crystal	theory	remark	result
orthorhombic Y₄C₅(100) with a cubic Al(110) overlayer, fit 3	r2SCAN+rVV10	-	work of separation 1.55 J m⁻²; minimum atom–atom distance between film and substrate 2.11 angstrom; work function difference (Al minus Y₄C₅) 0.616 eV
interface between Mo(110) and NbC(110)	r2SCAN+rVV10	-	work of separation 4.84 J m⁻²; W_ad (capped at 2γ_metal) 4.84 J m⁻²; contact angle θ 64.3 degrees; interface distance d_int 1.48 angstrom
P63/mmc Ti(0001) on P42/mnm TaO2(100)	r2SCAN+rVV10	-	work of separation 4.18 J m⁻²; minimum atom–atom distance between film and substrate 2.03 angstrom; work function difference (Ti minus TaO₂) 0.466 eV
F-43m AlAs(110) on C2/m MgV2O6(001)	r2SCAN+rVV10	-	work of separation 0.663 J m⁻²; minimum atom–atom distance between film and substrate 1.83 angstrom; interface dipole (ID) 0.603 eV
tetragonal SnO₂(100) with a tetragonal AgInTe₂(110) overlayer	r2SCAN+rVV10	-	work of separation 0.720 J m⁻²; minimum atom–atom distance between film and substrate 2.15 angstrom; interface dipole (ID) -1.19 eV
cubic NdPt₂(111) with a hexagonal Mg(0001) overlayer	r2SCAN+rVV10	-	work of separation 2.36 J m⁻²; minimum atom–atom distance between film and substrate 2.69 angstrom; work function difference (Mg minus NdPt₂) -0.124 eV
monoclinic As₂Se₃(010) with a cubic HoTl(110) overlayer	r2SCAN+rVV10	this method failed a lab check: work of separation	work of separation 2.22 J m⁻²
P-6m2 WC(10-10) on R-3m CaCN2(01-12)	r2SCAN+rVV10	this method failed a lab check: work of separation	work of separation 0.859 J m⁻²
cubic Na₂S(110) with a cubic K₂O(110) overlayer, fit 3	r2SCAN+rVV10	-	work of separation 0.888 J m⁻²; minimum atom–atom distance between film and substrate 2.54 angstrom; interface dipole (ID) -2.07 eV
orthorhombic Ca₂Ge(100) with a cubic TiN(100) overlayer	r2SCAN+rVV10	this method failed a lab check: work of separation	work of separation 0.749 J m⁻²
P4/nmm Ta2Se(001) on I4/mmm TaNi2(001), fit 2	r2SCAN+rVV10	-	work of separation 1.32 J m⁻²; minimum atom–atom distance between film and substrate 2.24 angstrom; work function difference (Ta₂Se minus TaNi₂) -1.52 eV
cubic SnTe(100) with a cubic PbSe(100) overlayer, fit 4	r2SCAN+rVV10	-	work of separation 0.440 J m⁻²; minimum atom–atom distance between film and substrate 2.98 angstrom; interface dipole (ID) -0.177 eV
Fd-3m MgIn2S4(100) on P-31m BaSb2O6(10-11), fit 2	r2SCAN+rVV10	-	work of separation 0.783 J m⁻²; minimum atom–atom distance between film and substrate 1.88 angstrom; interface dipole (ID) 1.44 eV
interface between Bi(0001) and Ta₂C(011̄2)	r2SCAN+rVV10	-	work of separation 2.05 J m⁻²; W_ad (capped at 2γ_metal) 0.622 J m⁻²; contact angle θ 0 degrees; interface distance d_int 1.58 angstrom
Pm-3m VRh3(111) on R-3m Sr3P2O8(0001)	r2SCAN+rVV10	this method failed a lab check: work of separation	work of separation 0.806 J m⁻²
R-3m KLaTe2(11-20) on C2/c Bi2Se3O10(110)	r2SCAN+rVV10	-	work of separation 0.751 J m⁻²; minimum atom–atom distance between film and substrate 2.40 angstrom; interface dipole (ID) -0.911 eV
cubic HfB₁₂(110) with a cubic Pt(111) overlayer	r2SCAN+rVV10	-	work of separation 4.81 J m⁻²; minimum atom–atom distance between film and substrate 2.06 angstrom; work function difference (Pt minus HfB₁₂) 1.39 eV
cubic PrN(100) with an orthorhombic MgNb₂O₆(110) overlayer	r2SCAN+rVV10	-	work of separation 1.55 J m⁻²; minimum atom–atom distance between film and substrate 1.94 angstrom; interface dipole (ID) 0.936 eV
hexagonal SrPd₅(0001) with a cubic YB₁₂(111) overlayer	r2SCAN+rVV10	-	work of separation 4.70 J m⁻²; minimum atom–atom distance between film and substrate 2.33 angstrom; work function difference (YB₁₂ minus SrPd₅) 1.97 eV
cubic Cu(100) with an orthorhombic Ta₃S₂(010) overlayer, fit 3	r2SCAN+rVV10	-	work of separation 1.08 J m⁻²; minimum atom–atom distance between film and substrate 2.15 angstrom; work function difference (Ta₃S₂ minus Cu) 0.285 eV
interface between Cd(0001) and W₂C(101)	r2SCAN+rVV10	-	work of separation 2.19 J m⁻²; W_ad (capped at 2γ_metal) 0.919 J m⁻²; contact angle θ 0 degrees; interface distance d_int 2.02 angstrom
orthorhombic PbZrO₃(001) with an orthorhombic HfSi₂(010) overlayer	r2SCAN+rVV10	this method failed a lab check: work of separation	work of separation 1.76 J m⁻²
hexagonal YSi₂(101̄0) with a cubic Li(110) overlayer, fit 2	r2SCAN+rVV10	-	work of separation 1.93 J m⁻²; minimum atom–atom distance between film and substrate 2.52 angstrom; work function difference (Li minus YSi₂) -1.32 eV
Pa-3 MgSe2(110) on Fm-3m CaF2(110)	r2SCAN+rVV10	-	work of separation 0.778 J m⁻²; minimum atom–atom distance between film and substrate 1.91 angstrom; interface dipole (ID) 2.53 eV
Ru(0001) on MoN(0001) (δ-MoN structure)	r2SCAN+rVV10	-	work of separation 3.97 J m⁻²; W_ad (capped at 2γ_metal) 3.97 J m⁻²; contact angle θ 77.1 degrees; interface distance d_int 1.27 angstrom
monoclinic Mg₃P₂O₈(011) with a tetragonal ZrO₂(100) overlayer	r2SCAN+rVV10	-	work of separation 1.14 J m⁻²; minimum atom–atom distance between film and substrate 1.96 angstrom; interface dipole (ID) -1.75 eV
hexagonal MoSe₂(0001) with an orthorhombic Bi₂Al₄O₉(100) overlayer	r2SCAN+rVV10	-	work of separation 0.152 J m⁻²; minimum atom–atom distance between film and substrate 3.50 angstrom; interface dipole (ID) 0.0620 eV
orthorhombic TaNi₃(100) with a tetragonal TiGa₃(101) overlayer	r2SCAN+rVV10	-	work of separation 3.77 J m⁻²; minimum atom–atom distance between film and substrate 2.26 angstrom; work function difference (TiGa₃ minus TaNi₃) -0.484 eV
P-3m1 BaMg2Bi2(10-11) on Pnma SnSe(100)	r2SCAN+rVV10	-	work of separation 0.550 J m⁻²; minimum atom–atom distance between film and substrate 2.69 angstrom; interface dipole (ID) -0.282 eV
P63/mmc Mg(10-10) on Fm-3m InTe(100)	r2SCAN+rVV10	-	work of separation 1.00 J m⁻²; minimum atom–atom distance between film and substrate 2.76 angstrom; work function difference (Mg minus InTe) -0.758 eV
monoclinic Bi₂In₄S₉(100) with a cubic Ag(100) overlayer	r2SCAN+rVV10	this method failed a lab check: work of separation	work of separation 0.403 J m⁻²
cubic TaC(100) with a cubic Al(100) overlayer	r2SCAN+rVV10	-	work of separation 1.65 J m⁻²; minimum atom–atom distance between film and substrate 2.30 angstrom; work function difference (Al minus TaC) 0.700 eV